{"formula": "In3N2As", "sg": "Cm", "xc": "DFT-PBEsol", "average DOS within approximately ±0.4 eV of the Fermi level [states/eV per atom]": 0.085}
{"formula": "Si6Ta2Ti", "sg": "C222", "xc": "DFT-r2SCAN", "average DOS within approximately ±0.4 eV of the Fermi level [states/eV per atom]": 0.253}
{"formula": "C2N3Ta4W", "sg": "P3m1", "case": "neutral N on the C site (next to 6 Ta), supercell size: 40 atoms", "xc": "DFT-PBEsol", "average DOS within approximately ±0.4 eV of the Fermi level [states/eV per atom]": 0.264}
{"formula": "Ta4GaAlC2", "sg": "P-6m2", "case": "P substituting for C, 1 in 8", "xc": "HISS", "average DOS within approximately ±0.4 eV of the Fermi level [states/eV per atom]": 0.295}
{"formula": "Pd5AuAl6", "sg": "P2/m", "case": "Ag substituting for Pd (site 2 of 3), 1 in 20", "xc": "DFT-r2SCAN", "average DOS within approximately ±0.4 eV of the Fermi level [states/eV per atom]": 0.263}
{"formula": "AlNTi2", "sg": "R3m", "xc": "DFT-r2SCAN", "average DOS within approximately ±0.4 eV of the Fermi level [states/eV per atom]": 0.430}
{"formula": "GaIr2", "sg": "P2/m", "case": "neutral H interstitial, supercell size: 24 atoms", "xc": "DFT-PBEsol", "average DOS within approximately ±0.4 eV of the Fermi level [states/eV per atom]": 0.511}
{"formula": "PtNiCu2", "sg": "I4/mmm", "case": "Rh substituting for Ni, 1 in 8", "xc": "r2SCAN+rVV10", "average DOS within approximately ±0.4 eV of the Fermi level [states/eV per atom]": 1.119, "DOS spin polarization near E_F [%]": -29.50, "total spin moment m_s of the cell [Bohr magnetons]": 3.843, "maximum atom-resolved spin moment [Bohr magnetons]": 0.451}